Mo(110)-(2×1) with 0.5 ML of O in threefold hollow sites, surface Mo atom (bonded to 2 O and 10 Mo, and to O of the adsorbate; 1.1 Å below the adsorbate-free surface's top heavy atom) beside intact adsorbed BuOH, coverage = 0.89/nm2 | PBEsol ΔSCF on r2SCAN+rVV10 geometries (remark: its lab check passed, but had no case like this) | Mo 3d5/2 BE (vs. EF, one-point calibration to experiment) 228.30 eV | Mo 3d5/2 binding energy shift relative to the substrate peak 0.41 eV